Calculated properties

Task: estimate the r²SCAN result for Hf3Zr3CoAl2 [P-62m].
Answer: mean spins with what they induce (Co) 0.45 μB

Task: estimate the r²SCAN result for NiCoP [F4̄3m, No. 216] (remark: With all its spins parallel, the crystal lies 20 meV per spin above this order in r2SCAN, which is far less than in the model. So its spins don't follow the model, and none of these values can be relied on).
Answer: mean spins with what they induce (Co) 0.78 μB

Task: estimate the r²SCAN result for MnCr [Pm3̄m, No. 221].
Answer: mean spins with what they induce (Cr) 3.04 μB and mean spins with what they induce (Mn) 3.76 μB

Q: What does r²SCAN give for quadruple perovskite Fe₄Cu₃NdO₁₂?
A: The mean spins with what they induce (Fe) is 4.66 μB.

Task: estimate the r²SCAN+rVV10 result for Tl3OsBr7 [P1].
Answer: mean spins with what they induce (Os) 2 μB

Task: estimate the r²SCAN+U result for TaCoBaO₅ [C2/c, No. 15].
Answer: mean spins with what they induce (Co) 4 μB

Task: estimate the r²SCAN+U result for Sr3HfV2O9 [C2].
Answer: mean spins with what they induce (V) 1 μB

Task: estimate the r²SCAN+U result for KMnCO₃F [P6̄c2, No. 188].
Answer: mean spins with what they induce (Mn) 5 μB

Task: estimate the r²SCAN+rVV10 result for C₁₂H₁₂CuN₂O₆ [Cc, No. 9].
Answer: mean spins with what they induce (Cu) 1 μB

Q: What does r²SCAN give for V₂Ag₂O₇ [Fdd2, No. 43]?
A: The mean spins with what they induce (Ag) is 0.77 μB.

Task: estimate the r²SCAN+U result for WFeRa₂O₆ [I4/mmm, No. 139].
Answer: mean spins with what they induce (Fe) 4 μB

Q: What does r²SCAN give for CrCuS₂ [R3m, No. 160]?
A: The mean spins with what they induce (Cr) is 3 μB.

Task: estimate the r²SCAN result for double perovskite NbGdSr₂O₆.
Answer: mean spins with what they induce (Gd) 7 μB

Q: What does r²SCAN give for KGdBeF6 [P21/m]?
A: The mean spins with what they induce (Gd) is 7 μB.

Task: estimate the r²SCAN result for Ba2FeS3 [Pnma].
Answer: mean spins with what they induce (Fe) 3.92 μB

Task: estimate the r²SCAN result for PdCrV [P4/nmm, No. 129] (remark: With all its spins parallel, the crystal lies 98 meV per spin above this order in r2SCAN, which is far less than in the model. So its spins don't follow the model, and none of these values can be relied on).
Answer: mean spins with what they induce (V) 1.47 μB and mean spins with what they induce (Cr) 2.39 μB

Task: estimate the r²SCAN+U result for HfCrBa₂O₆ [I4/mmm, No. 139].
Answer: mean spins with what they induce (Cr) 2 μB

Q: What does r²SCAN+U give for VOF₂ [Cc, No. 9]?
A: The mean spins with what they induce (V) is 1 μB.

Q: What does r²SCAN+U give for ZrCrBa₂O₆ [I4/mmm, No. 139]?
A: The mean spins with what they induce (Cr) is 2 μB.

Q: What does r²SCAN give for RuFeYSi₂ [I4̄m2, No. 119]?
A: The mean spins with what they induce (Fe) is 2.45 μB.

Q: What does r²SCAN give for IrTi₃Hf₂ [P6₃/mmc, No. 194]?
A: The mean spins with what they induce (Ti) is 0.30 μB.

Q: What does r²SCAN give for In₂CrTi₃C₂ [P3m1, No. 156]?
A: The mean spins with what they induce (Cr) is 1.92 μB.

Q: What does r²SCAN+U+rVV10 give for Fe₂BaI₈ [C2/m, No. 12]?
A: The mean spins with what they induce (Fe) is 5 μB.

Q: What does r²SCAN give for FeBiBa₂Se₅ [Pnma, No. 62]?
A: The mean spins with what they induce (Fe) is 4.92 μB.

Q: What does r²SCAN give for perovskite Ni₃MgC?
A: The mean spins with what they induce (Ni) is 0.18 μB.

Q: What does r²SCAN+rVV10 give for CsGdTe4 [P4/nbm]?
A: The mean spins with what they induce (Gd) is 7 μB.

Task: estimate the r²SCAN result for FeMnCa₂O₅ [Pnma, No. 62].
Answer: mean spins with what they induce (Mn) 3.76 μB and mean spins with what they induce (Fe) 4.71 μB

Task: estimate the r²SCAN result for BaLaCuRuO6 [I-4].
Answer: mean spins with what they induce (Cu) 0.79 μB and mean spins with what they induce (Ru) 2.75 μB

Task: estimate the r²SCAN result for UMn₂Sr₃O₉ [P3̄m1, No. 164].
Answer: mean spins with what they induce (Mn) 3.99 μB

Q: What does r²SCAN give for Mn₂Na₂OSe₂ [I4/mmm, No. 139]?
A: The mean spins with what they induce (Mn) is 5 μB.

Task: estimate the r²SCAN+U result for VAgLi₂Cl₆ [R3, No. 146].
Answer: mean spins with what they induce (V) 2 μB

Q: What does r²SCAN give for RuZnLaSrO₆ [Pc, No. 7]?
A: The mean spins with what they induce (Ru) is 3 μB.